First-principles data

Within r2SCAN, Ca2 Ga4 La1 (#71) is found to have a mean Bader charge (Ca) of 1.36 e, a mean Bader charge (La) of 1.47 e and a mean Bader charge (Ga) of -1.05 e.